First-principles data

| crystal | space group | theory | zero-point shift of the gap, with r2SCAN's phonons [meV] | shift of the gap at 300 K from the static crystal's, with r2SCAN's phonons [meV] | change of the gap with temperature near 300 K, with r2SCAN's phonons [meV/K] |
|---|---|---|---|---|---|
| ScAlO$_3$ perovskite | No. 62 | r²SCAN's harmonic phonons, and in part a learned potential's expansion of a structure that it relaxed and DFT didn't | -682 | -764 | -0.594 |